{"formula": "GeSiS2O2", "sg": "C2", "xc": "MACE-MPA-0 (machine-learned potential)", "remark": "doubtful: the cell and its end members may not have kept one structure", "energy of mixing from GeSiO4 and GeSiS4 in the I-4 structure [meV/atom]": 83.08}